Compound & Space group & System & Method & Remark & Formation energy per atom [eV/atom] \\
\hline
NbSn$_{2}$S$_{4}$Se$_{2}$ & C2/m & two-dimensional crystal, 1 layer & SevenNet-0 (machine-learned potential) & doubtful: it includes the strain energy of another functional's geometry & -0.55 \\
In6Se3S5 & Cm & - & PET-MAD-S 1.6 (machine-learned potential) & - & -0.67 \\
KTiS$_{2}$ & R3m & - & TM & doubtful: it includes the strain energy of another functional's geometry & -1.45 \\
Sn$_{4}$CdHg$_{3}$Se$_{8}$ & R3m & - & PET-MAD-S 1.6+D3(BJ) (machine-learned potential) & - & -0.27 \\